Simulation summary

| formula | system | method | remark | result |
|---|---|---|---|---|
| layered hexagonal (held flat) AlN with As on 4.17% of the anion sites | stress-free, Al48N46As2 cell | DFT (LDA) | not checked against measurements | lattice parameter a 3.348 angstrom; cell parameter c 4.088 angstrom |
| H-terminated Si(110) (one H per surface Si) after addition of 4.8 HCl per nm² | recoil ejection of Cl from the surface, topmost Cl, bonded to 1 surface Si atom, initial velocity along the outward normal, 1.25 nm² supercell, T = 0 K | r2SCAN molecular dynamics | not checked against measurements | estimated residual outward kinetic energy of Cl(SiH2) after escape, for a recoil energy of 4.766 eV 0.02 eV; estimated residual outward kinetic energy of Cl(SiH2) after escape, for a recoil energy of 5.028 eV 0.25 eV; estimated residual outward kinetic energy of Cl(SiH2) after escape, for a recoil energy of 5.596 eV 0.45 eV; estimated outward kinetic energy Ek retained by the chlorine atom after ejection by a recoil of 6.945 eV 0.63 eV |
| α-cristobalite SiO2(101) slab bearing 4.9 single silanols (≡Si-OH) per square nanometer of surface | band of the S-H stretch of weakly hydrogen-bonded SH bonded to Mo (one mode per cell) at the reacting site after the step O-MoOCl3* + H2S → O-MoOCl2(SH)* + HCl (earlier: MoOCl4 binds at O-H and loses Cl as HCl), supercell cross-section 1.6 nm² | r2SCAN+rVV10 | the product may have lower forms | mean bond length ⟨r⟩ of the stretching bonds 1.348 angstrom; Cartesian interatomic force constant along the bond 24.2 eV/Å²; length of the H···O hydrogen bond 2.44 angstrom |
| monoclinic ZrO2, space group P21/c, with Ca on 6.25% and W on 6.25% of cation sites | zero external stress, random alloy modelled by one Zr28Ca2W2O64 SQS | DFT (LDA) | not checked against measurements | energy above the polar orthorhombic phase (Pca2_1) -29.6 meV per formula unit |
| non-crystalline In–Ga–Zn oxide with [In]:[Ga]:[Zn] = 1:2:1 | O atom (of a hydroxyl; neighbours Ga at 1.89 Å (which has 4 O), Ga at 1.99 Å (5 O); H at 0.980 Å; 0.98 Å from the defect) at interstitial H (charge -1; as a hydroxyl; nearest metals Ga at 2.4 Å, Ga at 2.4 Å, In at 2.8 Å, Ga at 2.9 Å and Ga at 3.0 Å) | HSE06 on r2SCAN geometries | such values missed their lab check; a learned potential made the glass; it may ionize in a larger cell; metals trap two of the electrons, and in HSE06 such forms are almost never as stable as charge +1; includes a lasting rearrangement of the glass | electric quadrupole coupling constant C_Q of the O-17 nucleus 8.31 MHz; asymmetry parameter of the nuclear quadrupole interaction 0.37 |
| transition state of the gas-phase oxidative addition Ir(acac)(CO)2 + H2S → IrH(acac)(SH)(CO)2 | singlet path; acac: acetylacetonate | ωB97X-D3(BJ) | - | abs(ν_imag) 576 cm⁻¹; sum of Hirshfeld atomic charges Σq over the fragment from reactant 1 0.00 e |
| non-crystalline In–Ga–Zn oxide with [In]:[Ga]:[Zn] = 10:1:1 | O atom (bonded to 2 In, 1 Ga and 1 Zn; 3.37 Å from the defect) at an O vacancy (charge 0; the missing O was bonded to 3 In and 1 Ga; nearest metals Ga at 1.5 Å, In at 2.2 Å, In at 2.2 Å, In at 2.8 Å and In at 3.6 Å) | DFT-r2SCAN | not checked against measurements; a learned potential made the glass; the structure isn't a minimum in HSE06; includes a lasting rearrangement of the glass; with the core hole its sign may differ | O 1s XPS binding energy shift (initial-state approximation) referenced to the mean of all O sites in the defect-free film 0.33 eV; initial-state ΔBE(O 1s) vs. the same atom without the defect -0.26 eV |
| added helium atom in amorphous Ru50Ta50 | in one cell, at the highest saddle of the easiest endless path, with nearby atoms Ta 1.81, Ta 2.08, Ru 2.27 Å away | DFT-r2SCAN | a learned potential made the glass; no mode is imaginary here, as the unstable one also moves the host | vibrational frequency ν_min of He (lowest of 3 modes, fixed host) 349 cm⁻¹; vibrational wavenumber of He in the frozen host (intermediate of three modes) 502 cm⁻¹; helium vibrational wavenumber in the fixed host (highest of three modes) 817 cm⁻¹ |